Formula & Space group & Theory & Result \\
\hline
RbTi3Bi3Te & R-3m, #166 & r2SCAN & majority-minus-minority spin polarisation of the current 0.0 %; lowest plasma frequency ωp along any direction 0.25 eV; free-carrier plasma frequency along the direction where it is highest 2.92 eV; ρλ product 35.6 10⁻¹⁶ Ω m²; minimum ρλ over the transport axes 23.9 10⁻¹⁶ Ω m²; rms group velocity of electrons at the Fermi energy 3.78 10⁵ m/s \\
LiHgSeBr & Pmm2, #25 & r2SCAN & effective mass of electrons 0.23 m₀ \\